Q: What does r2SCAN+rVV10 give for the neutral N interstitial in HfCo2NiSi5 (P3m1, trigonal) (36-atom supercell)?
A: The mean density of states in a window of roughly ±0.4 eV centred on EF is 0.363 states/eV per atom.

Q: What does r2SCAN+SOC give for a neutral missing Y atom (next to 2 Al and 2 Se) in Y4AlSe2 (P2_1/m, monoclinic) (28-atom supercell)?
A: The mean density of states in a window of roughly ±0.4 eV centred on EF is 0.657 states/eV per atom.

Task: estimate the HSE06 hybrid DFT result for the neutral B self-interstitial in W3CoB3 (Cmcm, orthorhombic) (42-atom supercell).
Answer: mean density of states in a window of roughly ±0.4 eV centred on EF 0.268 states/eV per atom

Task: estimate the GGA-PBEsol result for Si substituting for Sn in Au3In3Sn (R-3, rhombohedral) (substituted fraction x = 1/4).
Answer: mean density of states in a window of roughly ±0.4 eV centred on EF 0.384 states/eV per atom

Q: What does r2SCAN meta-GGA give for a neutral missing Ge atom in Cu2ZnGeS2Te2 (Fmm2, orthorhombic) (32-atom supercell)?
A: The mean density of states in a window of roughly ±0.4 eV centred on EF is 0.356 states/eV per atom.

Q: What does GGA-PBEsol give for Sr substituting for Ca (14-fold site) in Ca2PdAu3In2 (P3m1, trigonal) (substituted fraction x = 1/8)?
A: The mean density of states in a window of roughly ±0.4 eV centred on EF is 0.433 states/eV per atom.

Q: What does r2SCAN+SOC give for Ba2AuIn4Ge3 (P-4m2)?
A: The mean density of states in a window of roughly ±0.4 eV centred on EF is 0.356 states/eV per atom.

Task: estimate the optB88-vdW result for NbIrCu4 (F-43m).
Answer: mean density of states in a window of roughly ±0.4 eV centred on EF 0.351 states/eV per atom

Q: What does r2SCAN meta-GGA give for a neutral missing Cu atom (site 4 of 6) in γ1-Cu9Al4 (52-atom supercell)?
A: The mean density of states in a window of roughly ±0.4 eV centred on EF is 0.202 states/eV per atom.

Q: What does r2SCAN meta-GGA give for Ga substituting for Si in GeSiCSn (Pmc2_1, orthorhombic) (substituted fraction x = 1/8)?
A: The mean density of states in a window of roughly ±0.4 eV centred on EF is 0.080 states/eV per atom.

Q: What does GGA-PBEsol give for Y3N2 (R-3m)?
A: The mean density of states in a window of roughly ±0.4 eV centred on EF is 0.597 states/eV per atom.

Q: What does r2SCAN meta-GGA give for Ti5Ta5Si6 (Amm2, orthorhombic)?
A: The mean density of states in a window of roughly ±0.4 eV centred on EF is 0.663 states/eV per atom.